First-principles data

Compound & Symmetry & System & Functional & Surface energy [J/m2] \\
\hline
α-MgH2 & P42/mnm & (110) surface & r2SCAN meta-GGA & 0.6 \\
(301) ThPt$_2$Zn$_4$ surface & P4$_2$/mnm & - & r2SCAN meta-GGA & 1.4 \\
(221) NaAg$_3$HfS$_4$ surface & P$\bar{4}$3m & - & r2SCAN meta-GGA & 0.5 \\
(010) Mn$_2$CoGe surface & Imm2 & - & r2SCAN meta-GGA & 1.5 \\